Computed values

## LaIrI in P63/mmc
r2SCAN+rVV10 results
formation energy: -1.25 eV atom⁻¹

## Ca3PdIn3Ga2 in P-62m
r2SCAN results
formation energy: -0.62 eV atom⁻¹

## rhombohedral RbHoO₂ in R3̄m
PBE results
formation energy: -2.69 eV atom⁻¹

## rhombohedral Ba₂TiPoO₆ in R3m
HSE06 results
formation energy: -2.47 eV atom⁻¹

## orthorhombic cupric bromide in Pbca
r2SCAN+rVV10 results
formation energy: -0.30 eV atom⁻¹
measured: CuBr2 (C2/m): formation enthalpy -139 kJ/mol (298 K)

## rhombohedral Li₄Ba₅Cd₂S₉ in R3m
PBEsol results
formation energy: -1.55 eV atom⁻¹

## trigonal Cr(SeO₃)₂ in P3̄
r2SCAN results
formation energy: -1.14 eV atom⁻¹

## orthorhombic Ba₃P₄ in Fdd2
r2SCAN results
formation energy: -1.17 eV atom⁻¹

## PtRh2O4 in Fmmm
r2SCAN results
formation energy: -0.59 eV atom⁻¹

## orthorhombic Li₄MnO₃ in Imm2
r2SCAN results
formation energy: -1.94 eV atom⁻¹

## monoclinic Ti₅NbO₁₂ in C2/m
r2SCAN results
formation energy: -3.23 eV atom⁻¹

## CrVO5 in P4/n
r2SCAN+U+rVV10 results
formation energy: -1.99 eV atom⁻¹

## monoclinic Mn₂CrTiS₆ in C2
r2SCAN results
formation energy: -1.14 eV atom⁻¹

## monoclinic manganese(II) selenite in P2₁/c
r2SCAN+U results
formation energy: -1.45 eV atom⁻¹
measured: MnSeO3 (amorphous): formation enthalpy -165.9 kcal/mol, or -1.439 eV/atom (298 K, solution calorimetry)

## tetragonal ZrFeSiH in P4/mmm
r2SCAN results
formation energy: -0.58 eV atom⁻¹

## tetragonal CsNaAu₂ in I4̄2d
r2SCAN results
formation energy: -0.15 eV atom⁻¹